- Bi monomer at a close-packed step on Cu(100): transition-state theory on r2SCAN+rVV10 (remark: this method missed its lab check on barriers) step-edge diffusion hop rate per path along the lower side of the step at 25 °C 1.2e+08 s⁻¹, step-edge diffusion hop rate per path along the lower side of the step at 100 °C 7.7e+08 s⁻¹, step-edge diffusion hop rate per path along the lower side of the step at 250 °C 6.7e+09 s⁻¹, step-edge diffusion hop rate per path along the lower side of the step at 400 °C 2.2e+10 s⁻¹